DFT results

| crystal | space group | case | functional | calculated band-gap energy [eV] |
|---|---|---|---|---|
| zinc mercury tungsten oxide (Zn₃HgW₂O₈) | P1 | -2.4% uniaxial strain along [001] | LC-ωPBE | 6.21 |
| CuSCO3F3 | R-3 | - | r2SCAN+D3(BJ) | 2.24 |
| hafnium zirconium bismuth phosphide (Hf₃ZrBi₂P₂) | P3m1 | - | PBEsol | 0.00 |
| Ge₃S₄Te₂ | P3̄m1 | on the lattice of Hf3S4Te2 | LDA | 0.00 |
| barium lead selenide (BaPbSe₂) | R3̄m | - | GLLB-SC | 2.98 |
| tantalum niobium carbide (Ta₂NbC₃) | P4/nmm | - | r2SCAN | 0.00 |
| gallium aluminum antimonide (Ga₃AlSb₄) | P4̄3m | - | PBEsol | 0.28 |
| thallium bismuth telluride (TlBiTe₂) | R3m | - | PBEsol | 0.35 |